HSE06 hybrid DFT predicts that the Co_Mo defect in 2H-MoSe2 has a closest cobalt–selenium distance, charge state -2 of 2.51 Å and a distance of the Co atom from the lattice site, charge -2 of 0.03 Å.
DD-RSH-CAM predicts that Co on Mg's site in MgZnSe2 [P-4m2] (an ordered alloy) has a closest cobalt–selenium distance, charge state 0 of 2.51 Å and a distance of the Co atom from the lattice site, charge 0 of 0.01 Å.